Simulation summary

According to r²SCAN shifted to the HSE06 gap, CsBe2(HPO4)(PO4) [P-1] has a photon energy hν at the 1 per micron onset of direct absorption of 8.94 eV, a calculated optical absorption onset relative to E_g of 1.39 eV, a photon energy hν at the 10 per micron onset of direct absorption of 9.52 eV, an α at 589 nm (direct transitions only) of 0.00 per μm and a η_max of an ideal 0.5 μm thick solar cell (direct transitions only) of 0.0 %.

According to r²SCAN with spin–orbit coupling, KNaCdO2 [C2/c] has a hole-band spin splitting of 0.00 meV, a valence-band spin-splitting coefficient α of 0.00 eV Å, a conduction band spin-splitting energy of 0.00 meV and a spin-splitting parameter α of the conduction band of 0.00 eV Å.

According to r²SCAN, NbAlB4 [Immm] has a CIE 1976 lightness of 73, a redness (a*) of 0.00, a b* coordinate in CIELAB colour space of 4 and a CIELAB chroma C* of 4.

At the r²SCAN level, LaY2Al3 [P4/mmm] shows a shear modulus μ of 35.6 GPa, a tensile modulus of 89.2 GPa, a Poisson ratio of 0.25, a ρ of 4.44 g/cm3, a bulk modulus under hydrostatic loading of 59.9 GPa and a universal elastic anisotropy index of 2.9.